Calculated properties

NbRh2Cu (P4/mmm) | SevenNet-0 (machine-learned potential) | average volume per atom: 14.7 Å³ per atom